First-principles data

* hexagonal Ti2Cu3Si(10-10) surface [P6_3/mmc, #194], thickness t = 12.6 Å: PET-OMat-S (machine-learned potential) surface energy 1.87 J/m2
* AuCuNi3Sn2 [Cm], (010) surface, 7.8 Å film: PET-OMat-S (machine-learned potential) surface energy 1.06 J/m2
* half-Heusler TiRhSb(110) surface [F-43m, #216], thickness t = 10.7 Å: LDA (remark: doubtful: it includes the strain energy of another functional's geometry) surface energy 1.89 J/m2
* hexagonal ZrPdAg(10-10) surface [P6_3/mmc, #194], thickness t = 12.3 Å: SCAN+rVV10 (remark: doubtful: it includes the strain energy of another functional's geometry) surface energy 2.08 J/m2
* tetragonal Ni6SnTeSe(100) surface [I4mm, #107], thickness t = 5.6 Å: PBEsol (remark: doubtful: the cells may differ in a second way, such as a distortion that only some of them made, so their differences needn't come from the stated change) surface energy 1.10 J/m2
* monoclinic VInF3(110) surface [C2/m, #12], thickness t = 11.1 Å: vdW-DF (remark: doubtful: it includes the strain energy of another functional's geometry) surface energy 0.24 J/m2
* hexagonal FePt5(10-10) surface [P-62m, #189], thickness t = 16.5 Å: HSE06 (remark: doubtful: it includes the strain energy of another functional's geometry) surface energy 2.10 J/m2
* tetragonal tetratantalum hafnium pentacarbide(001) surface [I4/m, #87], thickness t = 6.7 Å: r2SCAN surface energy 1.68 J/m2
* tetragonal AgPbSeF(100) surface [P4/nmm, #129], thickness t = 12.3 Å: r²SCAN+SOC (remark: doubtful: it includes the strain energy of another functional's geometry) surface energy 0.39 J/m2
* tetragonal CaZn2Si2(100) surface [I4/mmm, #139], thickness t = 8.3 Å: LDA (remark: doubtful: it includes the strain energy of another functional's geometry) surface energy 1.03 J/m2
* tetragonal Ta2WB2(100) surface [P4/mbm, #127], thickness t = 12.1 Å: r²SCAN+SOC surface energy 3.94 J/m2
* orthorhombic ordered Zr0.5Ti1.5N(010) surface [Amm2, #38], thickness t = 13.9 Å: PBEsol surface energy 2.34 J/m2